Within OFR2, hexagonal SrMg₃Cd₂ [P6/mmm, No. 191] is found to have a formation energy of -0.2 eV/atom.

SnGeAs2 [Cm] was studied in rVV10, where its formation energy equals 0.0 eV/atom.

SrRhO6I [P312] was studied in r²SCAN, where its formation energy equals -1.3 eV/atom.

SnGeSeTe [P4mm] was studied in SOGGA11, where its formation energy equals -0.3 eV/atom.

Within PBEsol, trigonal Pb₃Sn₃S₂Se₄ [P3̄m1, No. 164] is found to have a formation energy of -0.5 eV/atom.

Within PET-OMat-S (machine-learned potential), orthorhombic La₃Zn₂Si [Cmmm, No. 65] is found to have a formation energy of -0.4 eV/atom.

Within SCAN, SrMgZnSi2 [I-4m2] is found to have a formation energy of -0.3 eV/atom.

cubic Mg₂ScAu [F4̄3m, No. 216] was studied in r²SCAN, where its formation energy equals -0.5 eV/atom.